Compound; Case; Method; Remark; Result
amorphous Al2O3 surface with an OH density of 7.2 nm⁻²; inhibitor layer of butylsilane (bound by SiH3(nBu) + H* → SiC4H11* + H2), in-plane cell area 1.11 nm²; r2SCAN+rVV10; "this method missed its lab check on layers' densities and losses; one patch of a glass that a learned potential made; sensitive to the site; the slab has a lower form"; "mean reaction energy of the molecules added between 0 and 0.9 per nm² -1.57 eV; mean reaction energy of the molecules added between 0.9 and 1.8 per nm² -1.58 eV; mean reaction energy of the molecules added between 1.8 and 2.7 per nm² -1.17 eV; mean reaction energy of the molecules added between 2.7 and 3.6 per nm² -1.07 eV"
(110) face of bare tungsten; ordered monolayer of the sulfonic acid C12H26O3S (R-SO3H → RSO3* + ½ H2, R = dodecyl); optB88-vdW on rev-vdW-DF2 geometries; "not checked against measurements; a small difference, which magnifies errors"; "differential reaction energy per molecule from 3.54 to 4.04 molecules/nm² (negative = favorable) -4.4 eV; differential reaction energy per molecule from 4.04 to 4.72 molecules/nm² (negative = favorable) -4.5 eV"
(111) face of bare copper; ordered monolayer of the thiol C4H10S (R-SH → RS* + ½ H2, R = butyl); BEEF-vdW on rev-vdW-DF2 geometries; "not checked against measurements; without the metal adatoms that real thiolates bind; a small difference, which magnifies errors"; "differential reaction energy per molecule from 3.64 to 4.55 molecules/nm² (negative = favorable) -1.0 eV; differential reaction energy per molecule from 4.55 to 5.21 molecules/nm² (negative = favorable) -0.4 eV"
bare ruthenium(0001); inhibitor layer of 1-hexyne (bound by BuCCH → C6H9* + ½ H2), in-plane cell area 1.57 nm²; r2SCAN+rVV10; this method missed its lab check on layers' densities and losses; "mean reaction energy of the molecules added between 0 and 0.6 per nm² -3.19 eV; mean reaction energy of the molecules added between 0.6 and 1.3 per nm² -3.17 eV; mean reaction energy of the molecules added between 1.3 and 1.9 per nm² -3.15 eV; mean reaction energy of the molecules added between 1.9 and 2.5 per nm² -3.02 eV; mean reaction energy of the molecules added between 2.5 and 3.8 per nm² -2.45 eV; mean reaction energy of the molecules added between 3.8 and 4.4 per nm² -2.67 eV"
α-quartz SiO2(0001) with 9.7 geminal silanols per nm²; ordered monolayer of the silanetriol C12H12O3Si (O-H* + R-Si(OH)3 → O-Si(OH)2R* + H2O, R = biphenyl-4-yl); optB88-vdW on rev-vdW-DF2 geometries; "not checked against measurements; the silanes aren't cross-linked; a small difference, which magnifies errors; at one density or more, includes a rearrangement of the surface"; differential reaction energy per molecule from 3.25 to 4.87 molecules/nm² (negative = favorable) -0.9 eV
bare (001)-oriented monoclinic HfO2 surface; ordered monolayer of the thiol C11H24S (R-SH → RS* + H*, R = undecyl, H* on a surface anion); r2SCAN+rVV10 on rev-vdW-DF2 geometries; "not checked against measurements; a small difference, which magnifies errors; at one density or more, includes a rearrangement of the surface"; differential reaction energy per molecule from 2.53 to 3.79 molecules/nm² (negative = favorable) -2.7 eV
bare C54-TiSi2(001) slab; inhibitor layer of pyridine (bound by pyridine → C5H4N* + H*), in-plane cell area 1.57 nm²; rev-vdW-DF2//r2SCAN+rVV10; "r2SCAN+rVV10 missed its lab check on layers' densities and losses; the slab has a lower form"; mean reaction energy of the molecules added between 3.8 and 4.5 per nm² 0.30 eV
bare Mo(110); inhibitor layer of thiophene (bound by thiophene → C4H4S*), 1.54 nm² cell; r2SCAN+rVV10; this method missed its lab check on layers' densities and losses; "mean reaction energy of the molecules added between 0 and 0.7 per nm² -4.49 eV; mean reaction energy of the molecules added between 0.7 and 1.3 per nm² -4.52 eV; mean reaction energy of the molecules added between 1.3 and 2 per nm² -4.44 eV"